Calculations on Sr2Pd4Bi3Sb (P-4m2) with HSE06 yield a calculated E_gap of 0.00 eV.
With HSE06, we obtain for CsMnGa2(PO4)3·2H2O (C2/c) a calculated E_gap of 4.93 eV.
With HSE06, we obtain for NiCoCr4S8 (F-43m) a calculated E_gap of 1.37 eV.
With HSE06, we obtain for LiSiF5 (C2/c) a calculated E_gap of 10.00 eV.
With HSE06, we obtain for Ti2VTe4 (C2/m) a calculated E_gap of 0.05 eV.
With HSE06, we obtain for Na2MnSi2O6 (Pnnm) a calculated E_gap of 3.66 eV.
Calculations on C13H20O6S (P-1) with HSE06 yield a calculated E_gap of 6.53 eV.
With HSE06, we obtain for Pd3Te2 (P21/m) a calculated E_gap of 0.00 eV.